Ta2Hf5 (I4/mmm) was studied in PBEsol (remark: without LO-TO splitting), where its highest-frequency Γ mode without LO–TO splitting equals 159 cm-1.
BaSrCuO₂Se (I4/mmm) was studied in r²SCAN (remark: without LO-TO splitting), where its highest-frequency Γ mode without LO–TO splitting equals 475 cm-1.
Al2B3N5 (I-4m2) (at 8 GPa) was studied in PBEsol (remark: without LO-TO splitting), where its highest-frequency Γ mode without LO–TO splitting equals 1145 cm-1.
Within r2SCAN+D3(BJ), Al₄S₄TeSe (Cm) (-4.5% (100) biaxial strain) (remark: without LO-TO splitting) is found to have a highest-frequency Γ mode without LO–TO splitting of 544 cm-1.
Within r²SCAN, Y2SbTe (P4/mmm) (remark: without LO-TO splitting) is found to have a highest-frequency Γ mode without LO–TO splitting of 174 cm-1.
Within r²SCAN, TiNbMoZn (P4mm) (-3% [001] uniaxial strain, lateral dimensions fixed) (remark: without LO-TO splitting) is found to have a highest-frequency Γ mode without LO–TO splitting of 294 cm-1.
Within r²SCAN, Zn3PI3 (Pm) (-3.6% uniaxial strain along [100], other dimensions held) (remark: without LO-TO splitting) is found to have a highest-frequency Γ mode without LO–TO splitting of 389 cm-1.
Within MACE-MPA-0 (machine-learned potential), CuAgSn₂N₂O₂ (Pm) (cell parameters taken from CuAgGe₂N₂O₂) (remark: without LO-TO splitting) is found to have a highest-frequency Γ mode without LO–TO splitting of 746 cm-1.
Within r²SCAN, Ac₂Lu₂Te₅S (Cm) (-2.4% (010) biaxial strain) (remark: without LO-TO splitting) is found to have a highest-frequency Γ mode without LO–TO splitting of 214 cm-1.
Within SevenNet-0 (machine-learned potential), ScInW2N6 (Pm) (-1% biaxial strain in the (100) plane) (remark: without LO-TO splitting) is found to have a highest-frequency Γ mode without LO–TO splitting of 833 cm-1.
Hg2Zn3S2Se3 (R3m) was studied in PET-OMAD-S (machine-learned potential) (remark: without LO-TO splitting), where its highest-frequency Γ mode without LO–TO splitting equals 311 cm-1.
Within r²SCAN, CaLa₂Te₃ (P-3m1) (sheared by +3.6% between the [0001] and [1-100] axes) (remark: without LO-TO splitting) is found to have a highest-frequency Γ mode without LO–TO splitting of 185 cm-1.